Computed values

orthorhombic Nb₃Rh₂As₂ in Pmc2₁ / r²SCAN+rVV10 / volumetric mass density 9.56 g/cm³ / signed distance to the hull of all other phases (positive above) 89 meV atom⁻¹ / cohesive energy of the solid 6.06 eV/atom / electronic DOS g(E_F) 0.68 per eV per atom